DFT results

At the PET-MAD-S 1.6 (machine-learned potential) level, a (0 0 1) slab of tetragonal WPbO4 (film 6.0 angstroms in thickness) shows a surface energy of 0.32 J/m2.
At the PET-OMAD-S (machine-learned potential) level, a (0 1 0) slab of Ti2W3NbC6 (space group C2/m) (film 4.6 angstroms in thickness) shows a surface energy of 3.16 J/m2.